Simulation summary

Calculations on Sc₂Se in Pnma with r2SCAN yield a mass per unit volume of 4.56 g/cm³.

With r2SCAN+rVV10, we obtain for In₂Ba₇SbN₂ in Cmmm a mass per unit volume of 5.56 g/cm³.

Calculations on Au₂BaGeTe₂S₂ in C2 with r2SCAN+rVV10 yield a mass per unit volume of 6.58 g/cm³.

With r2SCAN, we obtain for ordered In₁.₅Ga₀.₅O₃ in Cmc2₁ a mass per unit volume of 6.99 g/cm³.

With r2SCAN+U, we obtain for BaSrCoWO6 in R3m a mass per unit volume of 7.21 g/cm³.

With r2SCAN, we obtain for cubic Laves phase Os₂U a mass per unit volume of 19.3 g/cm³. Experimentally, Os2U (Fd-3m) has a density of 19.42 g/cm³ (MgCu2 type (C15), 297 K, X-ray powder diffraction).

Calculations on RbCrF6 in R-3 with r2SCAN+U yield a mass per unit volume of 3.49 g/cm³.

Calculations on Ga₄Ba₉ in I4/m with r2SCAN yield a mass per unit volume of 4.66 g/cm³.

With r2SCAN, we obtain for La6Co2Ag in Immm a mass per unit volume of 6.87 g/cm³.

With r2SCAN, we obtain for Cu₂O₅Se in C2/c a mass per unit volume of 5.02 g/cm³.

Calculations on Sr10Ca in C2/m with r2SCAN yield a mass per unit volume of 2.48 g/cm³.

With r2SCAN+rVV10, we obtain for C7H13BF3N in P21/m a mass per unit volume of 1.56 g/cm³.

With r2SCAN, we obtain for OsMg₂BaH₈ in P4₂/mmc a mass per unit volume of 4.79 g/cm³.

Calculations on Sn₂Ni₅Ba in Immm with r2SCAN yield a mass per unit volume of 7.96 g/cm³.

Calculations on Sn₂AuCa in Cmcm with r2SCAN (remark: elastically unstable) yield a mass per unit volume of 7.95 g/cm³.

With r2SCAN+rVV10, we obtain for BiSn4Se5 in I4 (remark: elastically unstable) a mass per unit volume of 6.54 g/cm³.

Calculations on Mn₂CuO₆ in P3̄1m with r2SCAN+U yield a mass per unit volume of 5.31 g/cm³.

Calculations on UPb₂Tl₃Te₆ in C2/m with r2SCAN+rVV10 yield a mass per unit volume of 7.98 g/cm³.

With r2SCAN+rVV10, we obtain for AlSe₂ in C2/m (remark: elastically unstable) a mass per unit volume of 4.24 g/cm³.

Calculations on SnHfCaBaO₆ in F4̄3m with r2SCAN yield a mass per unit volume of 6.86 g/cm³.

Calculations on Ca₄YbO₁₀B₃ in Cm with r2SCAN yield a mass per unit volume of 3.97 g/cm³.

With r2SCAN, we obtain for VBaS₃ in Cmc2₁ (remark: elastically unstable) a mass per unit volume of 4.05 g/cm³. In the lab, VBaS3 (hexagonal, P63/mmc) shows a density of 4.28 g/cm³ (X-ray diffraction).

Calculations on In₂Rh₃La₅ in I2₁3 with r2SCAN yield a mass per unit volume of 7.69 g/cm³.

Calculations on Ni₆La₁₂Sr in Im3̄ with r2SCAN yield a mass per unit volume of 6.09 g/cm³.